First-principles data

substitutional Pd atom in the top layer of Al(111) by rev-vdW-DF2 → height of Pd relative to the top atomic plane of the clean surface -0.29 Å, shift of Pd from its lattice site 0.29 Å, shortest Pd–Al distance 2.62 Å, Bader charge on Pd -1.72 e, maximum relaxation distance of any host atom 0.11 Å
beta-Ga2O3 (C2/m, monoclinic), substitutional F impurity at the O site complexed with a substitutional Fe impurity at the Ga site, charge +1, spin 5/2, on the O site with 3 Ga at a mean 1.91 Å and the Ga site with 6 O at a mean 2.00 Å, about C1 symmetry, nucleus: F with 2 Ga at 1.92 to 2.20 Å and 1 Fe at 2.19 Å, part of the defect, 2.19 Å from the atom with the most spin by DD-PBE0 on HSE06 geometries → a_iso(¹⁹F) 46.8 MHz, ¹⁹F dipolar hyperfine coupling T (A∥ = A_iso + 2T) 15.0 MHz, local spin population from Voronoi analysis 0.037 electrons
substitutional Al at the Si site near the interface between SiO2 and the polar faces of 4H-SiC, at a depth of 0.6 Å in 4H-SiC, measured from interface 1 between its Si face (0001) and SiO2 by DFT-r2SCAN (remark: one site in one model; the same calculation in HSE06 missed its lab check) → defect level (0/-1) above EV of 4H-SiC 0.12 eV
cubic Mo (Im-3m, cubic), cleavage fracture on a (100) plane decorated with La_Mo substitutional defects, La areal density 2.52 nm⁻², i.e. 1 per 4 in-plane primitive cells, uncharged cell, interlayer spacing 1.58 Å at the cut by DFT-r2SCAN (remark: r2SCAN probably overstates the clean faces' magnetism) → traction at a rigid opening displacement of 0.25 Å 24.3 GPa, traction at a rigid opening displacement of 0.45 Å 31.1 GPa, traction at a rigid opening displacement of 0.65 Å 32.7 GPa, traction at a rigid opening displacement of 0.9 Å 30.5 GPa, traction at a rigid opening displacement of 1.4 Å 22.0 GPa, traction at a rigid opening displacement of 2.2 Å 11.0 GPa